DFT results

Compound; Space group; expt.; Theory; Result
NbW7; P2/m; -; DFT (PBEsol); "theoretical density 18.02 g/cc; average nearest-neighbor distance 2.729 angstrom; a 2.740 angstrom; lattice parameter b 8.969 angstrom; length of lattice vector c 5.253 angstrom; angle between the a and c axes of the conventional cell 100.0 deg"
ZnLi₂Ge; F-43m; "a = 6.114 Å (cubic, single crystal, 173 K, single-crystal X-ray diffraction); ZnLi2Ge (low-temperature β, Li2ZnSi type, P-3m1): density 3.77 g/cm³ (X-ray density, X-ray diffraction)"; DFT (PBE); "theoretical density 4.281 g/cc; average nearest-neighbor distance 2.675 angstrom; a 6.177 angstrom; average of the 8 shortest interatomic distances from the Zn site 2.675 angstrom"
Hf3TiO8; Cmmm; -; DFT-LDA; "theoretical density 8.592 g/cc; average nearest-neighbor distance 1.991 angstrom"
Pb₃Ta₃C₄Ge₂; P3m1; -; r2SCAN+rVV10; "theoretical density 9.924 g/cc; average nearest-neighbor distance 2.239 angstrom; a 3.476 angstrom; length of lattice vector c 21.71 angstrom; mean distance between the Ta site and its first-shell neighbors 2.081 angstrom"
NbZrC₂; R-3m; -; DFT (PBE); "theoretical density 7.186 g/cc; average nearest-neighbor distance 2.274 angstrom; a 3.235 angstrom; average of the 6 shortest interatomic distances from the Zr site 2.327 angstrom"
Ga2PSb; Cm; -; DFT-LDA; "theoretical density 6.369 g/cc; average nearest-neighbor distance 2.530 angstrom; a 5.781 angstrom; lattice parameter b 5.119 angstrom; length of lattice vector c 5.904 angstrom; angle between the a and c axes of the conventional cell 119.3 deg"
alpha-arsenic; -; density 5.73 g/cm³ (grey, 293 K), a = 3.76, c = 10.555 Å (arsenic structure, 299 K, X-ray diffraction); DFT (PBE); "theoretical density 5.510 g/cc; average nearest-neighbor distance 2.555 angstrom; a 3.817 angstrom; length of lattice vector c 10.74 angstrom; average of the 3 shortest interatomic distances from the As site 2.555 angstrom"
Heusler GaCo₂Mn; Fm-3m; a = 5.767 Å (Heusler); DFT (PBEsol); "theoretical density 8.905 g/cc; average nearest-neighbor distance 2.449 angstrom; a 5.656 angstrom; average of the 8 shortest interatomic distances from the Ga site 2.449 angstrom"